Computed values

Hf₆CrAs₂ (P6̄2m)
functional: DFT (r2SCAN)
minimum Hf–Cr interatomic distance: 2.59 Å
minimum Hf–As interatomic distance: 2.82 Å

MnFeAl₄ (P4/mmm)
functional: DFT (r2SCAN)
minimum Fe–Al interatomic distance: 2.50 Å
minimum Mn–Al interatomic distance: 2.58 Å

Gd₁₆Ir₄In₄O (F4̄3m)
functional: DFT (r2SCAN)
minimum Gd–O interatomic distance: 2.52 Å
minimum Gd–Ir interatomic distance: 2.83 Å
distance between nearest indium atoms: 3.17 Å

LuTeI (P3m1)
functional: r2SCAN+rVV10
minimum Lu–Te interatomic distance: 2.92 Å
minimum Lu–I interatomic distance: 3.12 Å

TbTmS4 (Cm)
functional: DFT (r2SCAN)
distance between nearest sulfur atoms: 2.07 Å
minimum Tm–S interatomic distance: 2.69 Å
minimum Tb–S interatomic distance: 2.74 Å

ZrTaZn₄ (F4̄3m)
functional: DFT (r2SCAN)
distance between nearest zinc atoms: 2.53 Å
minimum Ta–Zn interatomic distance: 2.98 Å
minimum Zr–Zn interatomic distance: 2.98 Å

YRh₂Ga₅ (Immm)
functional: DFT (r2SCAN)
minimum Rh–Ga interatomic distance: 2.40 Å
minimum Y–Rh interatomic distance: 3.22 Å

low gallium albite (NaGaSi₃O₈)
functional: DFT (r2SCAN)
minimum Si–O interatomic distance: 1.60 Å
minimum Ga–O interatomic distance: 1.81 Å
minimum Na–O interatomic distance: 2.37 Å